First-principles data

Task: estimate the MS-PBEl result for Y substituting for Ba in Ba2SrMgO [P4/mmm] (1 in 12).
Answer: mean density of states in a window of roughly ±0.4 eV centred on E$_{F}$ 0.729 states/eV per atom

Q: What does r²SCAN+rVV10 give for the Cu$_{2}$YLiP$_{2}$ (10-10) surface [#164] (3.4 Å slab)?
A: The electron work function is 4.17 eV.

Task: estimate the hybrid DFT (HSE06) result for the (110) surface of Hf3Co2Cu [P4/mmm] (6.7 Å film) (remark: doubtful: it includes the strain energy of another functional's geometry).
Answer: specific surface energy 1.69 J/m^2

Q: What does BLYP give for GaAgPtMg [#216] (remark: doubtful: it includes the strain energy of another functional's geometry)?
A: The heat of formation is -0.41 eV atom⁻¹.

Q: What does DFT (r2SCAN) give for Ca2MgSbBi [Cmc21]?
A: The average volume per atom is 30.6 Å³/atom.

Q: What does DFT (r2SCAN) give for the (010) surface of SrPS4 [P-1] (12.7 Å film)?
A: The specific surface energy is 0.19 J/m^2.

Q: What does hybrid DFT (HSE06) give for Zr$_{4}$CN$_{2}$O [#65]?
A: The average volume per atom is 12.2 Å³/atom.

Q: What does HSEsol give for Y2ScAlN4 [C2/m]?
A: The calculated smallest valence-to-conduction band gap at the same k-point is 2.265 eV.